Calculated properties

1. baddeleyite (zirconium oxide), fluorine atom occupying an oxygen lattice site neighboring a magnesium atom occupying a zirconium lattice site (F<sub>O</sub>–Mg<sub>Zr</sub>), charge 0, spin 1/2, on the O site with 3 Zr at a mean 2.09 Å, about C1 symmetry, nucleus: F with 1 Mg at 2.06 Å and 2 Zr at 2.16 to 2.26 Å, part of the defect, 2.74 Å from the atom with the most spin: r2SCAN on HSE06 geometries (remark: this charge is never the stable one) net spin on the atom (in its Voronoi cell) 0.002 electrons
2. alpha-Al2O3 (R-3c), Hf on Al's site next to Zr on Al's site, charge -1, spin 1/2, about C1 symmetry, nucleus: Zr with 6 O at 2.08 to 2.23 Å, part of the defect and with the most spin: PBEsol on HSE06 geometries net spin on the atom (in its Voronoi cell) 0.364 electrons
3. m-hafnium dioxide, yttrium atom occupying a hafnium lattice site neighboring a zirconium atom occupying a hafnium lattice site (Y<sub>Hf</sub>–Zr<sub>Hf</sub>), charge +1, spin 1, about C1 symmetry, nucleus: Y with 7 O at 2.16 to 2.37 Å, part of the defect, 2.37 Å from the atom with the most spin: r2SCAN on HSE06 geometries net spin on the atom (in its Voronoi cell) -0.006 electrons
4. HZO (HfZrO<sub>4</sub>) (Pc, monoclinic), lanthanum atom occupying a zirconium lattice site neighboring a tantalum atom occupying a hafnium lattice site (La<sub>Zr</sub>–Ta<sub>Hf</sub>), polar orthorhombic phase, Hf and Zr in alternate (001) planes, charge -1, spin 1/2, about C1 symmetry, nucleus: Zr with 7 O at 2.04 to 2.26 Å, 3.45 Å from the atom with the most spin: r2SCAN on HSE06 geometries net spin on the atom (in its Voronoi cell) 0.015 electrons